Simulation summary

[HSE06 ΔSCF on r2SCAN+rVV10 geometries] amorphous InGaZnO4 with 6.9 OH groups/nm², C atom (bonded to 2 H, C and In) of intact adsorbed (3-dimethylaminopropyl)dimethylindium, adsorbate coverage of 0.86 per nm² (remark: its lab check passed, but had no case like this; one small patch, and a learned potential made the glass; the surface is metastable, as it has a lower form; partly dissociated, with a bond stretched by over 18%; a bond of the surface opens): C 1s binding energy (referenced to the vacuum level of the adsorbate-free surface, calibrated to one measured line) = 288.34 eV
[HSE06 ΔSCF on r2SCAN+rVV10 geometries] clean (0001) face of Al2O3 in the alpha phase, C atom (bonded to O and Co; C-O 1.17 Å, C-Co 1.74 Å; one of 2 alike) of intact adsorbed dicobalt hexacarbonyl tert-butylacetylene, adsorbate coverage of 0.73 per nm² (remark: its lab check passed, but had no case like this; a bond of the surface opens; less sure, as electrons probably drifted into a level that the hole pulls down): C 1s binding energy (referenced to the vacuum level of the adsorbate-free surface, calibrated to one measured line) = 293.58 eV
[PBEsol ΔSCF on r2SCAN+rVV10 geometries] fluorinated monoclinic HfO2(001) with 7.6 × 10¹⁴ bridging F atoms/cm², C atom (bonded to H and 2 O) of intact adsorbed HCOOH, adsorbate coverage of 0.95 per nm² (remark: its lab check passed, but had no case like this; one of several forms of this termination; the surface is metastable, as it has a lower form; less sure, as electrons probably drifted into a level that the hole pulls down): C 1s binding energy (referenced to the vacuum level of the adsorbate-free surface, calibrated to one measured line) = 295.04 eV
[r2SCAN ΔSCF on r2SCAN+rVV10 geometries] pristine NiSi(010) in the Pnma setting with b as the smallest lattice parameter, C atom (bonded to 3 H and N; one of 2 alike) of intact adsorbed SiH3(NMe2), adsorbate coverage of 0.89 per nm² (remark: its lab check passed, but had no case like this; the thin slab distorts; the surface is metastable, as it has a lower form): EB(C 1s) (EF = 0, calibrated to one experimental line) = 286.02 eV
[PBEsol ΔSCF on r2SCAN+rVV10 geometries] Cu(110) (clean surface), C atom (in C2H6Al; bonded to 3 H and Al, and to Cu of the surface) of the adsorbed product of the step AlMe3 → AlMe2* + Me*, adsorbate coverage of 0.93 per nm² (remark: its lab check passed, but had no case like this; the product may have lower forms): EB(C 1s) (EF = 0, calibrated to one experimental line) = 283.76 eV
[RPBE ΔSCF on r2SCAN+rVV10 geometries] Rh(111) (clean surface), C atom (bonded to 3 H, and to 3 Rh of the surface) of intact adsorbed CH3, adsorbate coverage of 1.01 per nm²: EB(C 1s) (EF = 0, calibrated to one experimental line) = 284.10 eV
[r2SCAN ΔSCF on r2SCAN+rVV10 geometries] clean GaN(10-10), C atom (in C5HF6O2; bonded to 3 F and C; C-F 1.31 to 1.47 Å, C-C 1.50 Å) of reacted hexafluoroacetylacetone (enol) (split into C5HF6O2 (on Ga and N) and H (on N)), adsorbate coverage of 1.01 per nm² (remark: its lab check passed, but had no case like this; other products may be lower; less sure, as electrons probably drifted into a level that the hole pulls down): C 1s binding energy (referenced to the vacuum level of the adsorbate-free surface, calibrated to one measured line) = 297.39 eV
[r2SCAN ΔSCF on r2SCAN+rVV10 geometries] siloxane-bridged bare (0001) termination of α-quartz SiO2, C atom (in C3H9Si; bonded to 3 H and Si; one of 3 alike) of the adsorbed product of the step SiMe3(NMe2) → SiMe3* + NMe2*, adsorbate coverage of 0.70 per nm² (remark: its lab check passed, but had no case like this; the product may have lower forms): C 1s binding energy (referenced to the vacuum level of the adsorbate-free surface, calibrated to one measured line) = 289.55 eV
[PBEsol ΔSCF on r2SCAN+rVV10 geometries] clean GaAs(110), C atom (in C6H14N; bonded to H, N and 2 C; one of 2 alike) of the adsorbed product of the step SiH3(NiPr2) → SiH3* + NiPr2*, adsorbate coverage of 0.74 per nm² (remark: its lab check passed, but had no case like this; the product may have lower forms): C 1s binding energy (referenced to the vacuum level of the adsorbate-free surface, calibrated to one measured line) = 289.85 eV
[RPBE ΔSCF on r2SCAN+rVV10 geometries] Co(0001) (clean surface), C atom (bonded to 2 H, C and Ga; C-C 1.53 Å, C-Ga 2.05 Å; one of 2 alike) of intact adsorbed GaEt3, adsorbate coverage of 1.19 per nm² (remark: its lab check passed, but had no case like this; at best metastable, as a reacted form is lower): EB(C 1s) (EF = 0, calibrated to one experimental line) = 283.21 eV
[PBEsol ΔSCF on r2SCAN+rVV10 geometries] C-type (bixbyite) In2O3(111) without adsorbates, C atom (bonded to N and 2 C) of intact adsorbed aniline, adsorbate coverage of 0.56 per nm²: C 1s binding energy (referenced to the vacuum level of the adsorbate-free surface, calibrated to one measured line) = 291.71 eV
[r2SCAN ΔSCF on r2SCAN+rVV10 geometries] hydroxylated (-111) facet of m-ZrO2 bearing 2.3 terminal and 2.3 bridging OH groups plus 2.3 adsorbed H2O per nm², C atom (in C9H24HfN3; bonded to 3 H and N; one of 3 alike) of the adsorbed product of the step O-H* + Hf(NEtMe)4 → O-Hf(NEtMe)3* + HNEtMe, adsorbate coverage of 0.75 per nm² (remark: its lab check passed, but had no case like this; the product may have lower forms): C 1s binding energy (referenced to the vacuum level of the adsorbate-free surface, calibrated to one measured line) = 290.07 eV
[PBEsol ΔSCF on r2SCAN+rVV10 geometries] Ge(111), with one H on each top Ge atom, C atom (in C3H9Si; bonded to 3 H and Si; one of 3 alike) of the adsorbed product of the step Ge-H* + SiMe3(NMe2) → Ge-SiMe3* + HNMe2, coverage 0.80 per nm² (remark: its lab check passed, but had no case like this; the product may have lower forms): C 1s binding energy (referenced to the vacuum level of the adsorbate-free surface, calibrated to one measured line) = 288.76 eV
[r2SCAN ΔSCF on r2SCAN+rVV10 geometries] clean h-La2O3(0001) surface, C atom (in CHO2; bonded to H and 2 O) of reacted HCOOH (split into CHO2 (on La) and H (on O)), adsorbate coverage of 0.83 per nm² (remark: its lab check passed, but had no case like this; other products may be lower; a little less sure, as it converged slowly): C 1s binding energy (referenced to the vacuum level of the adsorbate-free surface, calibrated to one measured line) = 293.03 eV
[RPBE ΔSCF on r2SCAN+rVV10 geometries] Mo(110) (clean surface), C atom (bonded to 3 C and Ru; one of 2 alike) of intact adsorbed (2,4-dimethylpentadienyl)(ethylcyclopentadienyl)ruthenium, adsorbate coverage of 0.89 per nm² (remark: its lab check passed, but had no case like this; partly dissociated, with a bond stretched by over 18%): EB(C 1s) (EF = 0, calibrated to one experimental line) = 284.83 eV
[HSE06 ΔSCF on r2SCAN+rVV10 geometries] pristine β-Si3N4(0001), C atom (bonded to 2 H, N and C; C-N 1.52 Å, C-C 1.52 Å; one of 3 alike) of intact adsorbed SiH2(NEt2)2, adsorbate coverage of 0.67 per nm² (remark: its lab check passed, but had no case like this; the surface is metastable, as it has a lower form; partly dissociated, with a bond stretched by over 18%; at best metastable, as a reacted form is lower): C 1s binding energy (referenced to the vacuum level of the adsorbate-free surface, calibrated to one measured line) = 291.52 eV
[r2SCAN ΔSCF on r2SCAN+rVV10 geometries] hydroxyl-terminated wurtzite ZnO(0001) with bridging OH at a surface density of 5.6 nm⁻², C atom (in C2H5OZn; bonded to 2 H, O and C) of the adsorbed product of the step O-ZnEt* + N2O → O-Zn(OEt)* + N2 (earlier: ZnEt2 binds at O-H and loses Et as C2H6), adsorbate coverage of 0.92 per nm² (remark: its lab check passed, but had no case like this; the slab has an unscreened polarization field; the slab's own field lowers the top's lines by roughly 0.2 eV against the substrate's; the product may have lower forms): C 1s binding energy (referenced to the vacuum level of the adsorbate-free surface, calibrated to one measured line) = 289.27 eV
[PBEsol ΔSCF on r2SCAN+rVV10 geometries] 0.25 ML O(hcp)/Ru(0001)-(2×2), C atom (bonded to O and Cr; one of 3 alike) of intact adsorbed Cr(CO)6, adsorbate coverage of 0.99 per nm² (remark: its lab check passed, but had no case like this; at best metastable, as a reacted form is lower): EB(C 1s) (EF = 0, calibrated to one experimental line) = 286.27 eV
[PBEsol ΔSCF on r2SCAN+rVV10 geometries] Al(111) (clean surface), C atom (bonded to 2 H, N and C; one of 4 alike) of intact adsorbed Hf(NEtMe)4, adsorbate coverage of 0.69 per nm² (remark: its lab check passed, but had no case like this): EB(C 1s) (EF = 0, calibrated to one experimental line) = 286.03 eV
[PBEsol ΔSCF on r2SCAN+rVV10 geometries] bare W(110), C atom (bonded to 2 H and 2 C, and to W of the surface) of intact adsorbed tricarbonyl(1,3-cyclohexadiene)ruthenium, coverage 0.88 per nm² (remark: its lab check passed, but had no case like this; partly dissociated, with a bond stretched by over 18%): EB(C 1s) (EF = 0, calibrated to one experimental line) = 285.12 eV
[HSE06 ΔSCF on r2SCAN+rVV10 geometries] (001)-oriented anatase TiO2 after surface hydroxylation (4.7 × 10¹⁴ terminal OH groups/cm²), C atom (bonded to 2 O and C) of intact adsorbed EtCOOH, adsorbate coverage of 0.78 per nm² (remark: the real surface's full reconstruction is left out; less sure, as electrons probably drifted into a level that the hole pulls down): C 1s binding energy (referenced to the vacuum level of the adsorbate-free surface, calibrated to one measured line) = 295.02 eV
[r2SCAN ΔSCF on r2SCAN+rVV10 geometries] Ir(111) with one fcc-bound O atom per four top-layer Ir atoms (2×2 periodicity), C atom (in C7H9; bonded to H and 2 C; C-C 1.39 to 1.44 Å) of the adsorbed product of the step Ru(EtCp)2 → Ru(EtCp)* + EtCp*, adsorbate coverage of 0.98 per nm² (remark: its lab check passed, but had no case like this; the product may have lower forms): EB(C 1s) (EF = 0, calibrated to one experimental line) = 283.40 eV